Hf2VC3 (space group P-3m1, #164) by GGA-PBEsol → second-order elastic constant C33 508.8 GPa, second-order elastic constant C44 211.5 GPa, Poisson's ratio (Voigt–Reuss–Hill average) 0.210, longitudinal acoustic velocity (polycrystalline average) 6.925 km s⁻¹, vt (polycrystal) 4.196 km s⁻¹, Debye temperature from elastic wave velocities 618.7 K
Ti2SiAsTe2 (space group P-4m2, #115) by LDA → second-order elastic constant C33 47.90 GPa, second-order elastic constant C44 22.35 GPa, Poisson's ratio (Voigt–Reuss–Hill average) 0.229
MgAl2Se4 (space group I-42m, #121) by r²SCAN → second-order elastic constant C33 54.86 GPa, second-order elastic constant C44 23.29 GPa, Poisson's ratio (Voigt–Reuss–Hill average) 0.285
LiSn3BiTe5 (space group R3m, #160) by GGA-PBEsol → second-order elastic constant C33 52.71 GPa, second-order elastic constant C44 25.16 GPa, Poisson's ratio (Voigt–Reuss–Hill average) 0.265, longitudinal acoustic velocity (polycrystalline average) 3.164 km s⁻¹, vt (polycrystal) 1.789 km s⁻¹, Debye temperature from elastic wave velocities 190.0 K
Mn5Ir (space group P-62m, #189) by GGA-PBEsol → second-order elastic constant C33 625.4 GPa, second-order elastic constant C44 171.9 GPa, Poisson's ratio (Voigt–Reuss–Hill average) 0.276, longitudinal acoustic velocity (polycrystalline average) 6.869 km s⁻¹, vt (polycrystal) 3.820 km s⁻¹, Debye temperature from elastic wave velocities 570.1 K
Zr6VSb2 (space group P-62m) by GGA-PBEsol → second-order elastic constant C33 150.0 GPa, second-order elastic constant C44 75.10 GPa, Poisson's ratio (Voigt–Reuss–Hill average) 0.307, longitudinal acoustic velocity (polycrystalline average) 5.005 km s⁻¹, vt (polycrystal) 2.642 km s⁻¹, Debye temperature from elastic wave velocities 318.2 K
TaCo5Al4 (space group P4/mmm, #123) by GGA-PBEsol → second-order elastic constant C33 326.2 GPa, second-order elastic constant C44 137.9 GPa, Poisson's ratio (Voigt–Reuss–Hill average) 0.252, longitudinal acoustic velocity (polycrystalline average) 6.586 km s⁻¹, vt (polycrystal) 3.792 km s⁻¹, Debye temperature from elastic wave velocities 550.7 K
GaGeTe3 (space group P-31m, #162) by rVV10 → second-order elastic constant C33 30.58 GPa, second-order elastic constant C44 6.65 GPa, highest Gamma-point phonon wavenumber of the calculated cell 252.2 cm-1, Poisson's ratio (Voigt–Reuss–Hill average) 0.304
Sc5ZrRh4 (space group P4/mmm, #123) by GGA-PBEsol → second-order elastic constant C33 165.0 GPa, second-order elastic constant C44 57.36 GPa, Poisson's ratio (Voigt–Reuss–Hill average) 0.320, longitudinal acoustic velocity (polycrystalline average) 5.226 km s⁻¹, vt (polycrystal) 2.687 km s⁻¹, Debye temperature from elastic wave velocities 345.6 K
YZrGe (space group P4/nmm, #129) by GGA-PBEsol → second-order elastic constant C33 183.9 GPa, second-order elastic constant C44 49.22 GPa, Poisson's ratio (Voigt–Reuss–Hill average) 0.284, longitudinal acoustic velocity (polycrystalline average) 4.869 km s⁻¹, vt (polycrystal) 2.673 km s⁻¹, Debye temperature from elastic wave velocities 314.8 K
Mg3Sc4Hf (space group P4/mmm, #123) by GGA-PBEsol → second-order elastic constant C33 70.48 GPa, second-order elastic constant C44 55.25 GPa, Poisson's ratio (Voigt–Reuss–Hill average) 0.259, longitudinal acoustic velocity (polycrystalline average) 5.007 km s⁻¹, vt (polycrystal) 2.857 km s⁻¹, Debye temperature from elastic wave velocities 333.9 K
TiTa4Mn5 (space group P4/mmm, #123) by r²SCAN → second-order elastic constant C33 468.0 GPa, second-order elastic constant C44 84.06 GPa, Poisson's ratio (Voigt–Reuss–Hill average) 0.293, longitudinal acoustic velocity (polycrystalline average) 5.594 km s⁻¹, vt (polycrystal) 3.024 km s⁻¹, Debye temperature from elastic wave velocities 417.9 K